Computed values

We ran B2GP-PLYP-D3(BJ)//ωB97X-D3(BJ) on e + NbS → Nb+ + S- + e (ion-pair production, gas phase) (remark: not checked against measurements; an atom's spin-orbit lowering may be too small) and found that its 0 K thermochemical limit for the reaction is 10.23 eV. We ran CCSD(T)//ωB97X-D3(BJ) on the gas-phase dissociative ionization e⁻ + LaEtCl2 → LaCl2 + C2H5⁺ + 2 e⁻ (remark: not checked against measurements) and found that its 0 K thermochemical limit for the reaction is 10.83 eV. We ran ωB97M-V//ωB97X-D3(BJ) on the gas-phase dissociative ionization e⁻ + AsH2(CF3) → AsH2⁺ + CF3 + 2 e⁻ (remark: not checked against measurements) and found that its 0 K thermochemical limit for the reaction is 12.07 eV. We ran B2GP-PLYP-D3(BJ)//ωB97X-D3(BJ) on the gas-phase ion-pair formation e⁻ + VEtCl3 → VEtCl2⁺ + Cl⁻ + e⁻ (remark: not checked against measurements; spin-contaminated) and found that its 0 K thermochemical limit for the reaction is 8.04 eV. When the gas-phase dissociative electron attachment e⁻ + PH2(OMe) → PH2⁻ + OCH3 is calculated with B2GP-PLYP-D3(BJ)//ωB97X-D3(BJ) (remark: not checked against measurements), the 0 K thermochemical limit for the reaction is 2.22 eV. We ran PBE0-D3(BJ)//ωB97X-D3(BJ) on the gas-phase dissociative ionization e⁻ + BMe2(OMe) → BMe2 + OCH3⁺ (rearranged) + 2 e⁻ (remark: not checked against measurements) and found that its 0 K thermochemical limit for the reaction is 12.95 eV. We ran PBE0-D3(BJ)//ωB97X-D3(BJ) on dissociative electron attachment to gas-phase RuH(CO)$_{4}$ yielding H⁻ and Ru(CO)$_{4}$ (remark: not checked against measurements) and found that its 0 K thermochemical limit for the reaction is 1.71 eV. When the gas-phase ion-pair formation e⁻ + Sb(vinyl)3 → Sb(vinyl)2⁺ + C2H3⁻ + e⁻ is calculated with ωB97M-V//ωB97X-D3(BJ) (remark: not checked against measurements), the 0 K thermochemical limit for the reaction is 9.18 eV.